DFT results

crystal  symmetry  case  functional  photon energy at which the absorption coefficient reaches 10 μm⁻¹ [eV]  reflectivity at 589 nm [%]  n at 589 nm  imaginary part of the refractive index at 589 nm  n at 193 nm  imaginary part of the refractive index at 193 nm
ordered Li3Pb2Ta0.5Nb0.5N4  No. 5  in the Li6Ba4TaNbN8 lattice  PBEsol  1.966  33.09  3.613  0.564  1.498  2.181